First-principles data

## SiH3(NMe2) adsorbed on 4H-SiC(0001), with one OH on each top Si atom, undissociated, 1.02 molecules/nm²
r2SCAN+rVV10 results
remark: an idealized termination
shortest H···N hydrogen-bond distance (surface O-H donor): 1.90 angstrom
largest change in d(Si–N) from the free to the adsorbed molecule: 0.024 angstrom
largest change in d(Si–H) from the free to the adsorbed molecule: -0.016 angstrom
largest change in d(C–N) from the free to the adsorbed molecule: 0.013 angstrom

## F-atom loss on electron ionization of gaseous SiF2(NCO) (products: SiF(NCO)⁺ + F + 2 e⁻)
PBE0-D3(BJ)//ωB97X-D3(BJ) results
remark: not checked against measurements
Eth (thermochemical, 0 K): 14.32 eV

## gas-phase reaction WH⁻ → W⁻ + H
ωB97M-V//ωB97X-D3(BJ) results
remark: not checked against measurements; includes a large, rough spin-orbit shift
E_diss at 0 K: 2.80 eV

## zinc-blende AlP in F-43m
rev-vdW-DF2 results
remark: not checked against measurements; has imaginary modes
heat of formation (from solid Al and black phosphorus): -0.68 eV/atom

## hydroxylated monoclinic ZrO2(-111), with 4.5 bridging OH per nm², band of the O-H stretch of weakly hydrogen-bonded OH bonded to two Zr (one mode per cell) at the reacting site after the step O-H* + HfCl4 → O-HfCl3* + HCl, 1.3 nm² cell
DFT (PBEsol) results
remark: not checked against measurements; the product may have lower forms; rough, from few k-points
sum of the two in-plane components of the infrared intensity per cell: 550 km/mol

## amorphous HfO2 with 6.7 OH per nm², reaction [C2F3O2]* + Hf(NMe2)4 → NMe2* + [C2F3O2]Hf(NMe2)3* (Hf(NMe2)4 = tetrakis(dimethylamido)hafnium) at a full inhibitor layer of CF3COOH (bound by CF3COOH + OH* → C2O2F3* + H2O; 4.2 per nm²), less one molecule per cell,, 1.19 nm² cell
ωB97M-V//r2SCAN+rVV10 results
remark: not checked against measurements; from a constrained structure, not a true saddle; one patch of a glass that a learned potential made; the constraint may raise the top
transition-state energy relative to the separated reactants: -0.69 eV
surface reaction barrier starting from the adsorbed state: 0.32 eV

## gas-phase dissociative ionization e⁻ + Si(iPr)Cl3 → SiCl3⁺ + iPr + 2 e⁻
PBE0-D3(BJ)//ωB97X-D3(BJ) results
remark: not checked against measurements
Eth (thermochemical, 0 K): 11.49 eV

## gas-phase dissociative ionization e⁻ + InCl2(NEtMe) → InCl2 + NEtMe⁺ (rearranged) + 2 e⁻
B2GP-PLYP-D3(BJ)//ωB97X-D3(BJ) results
remark: not checked against measurements
Eth (thermochemical, 0 K): 7.58 eV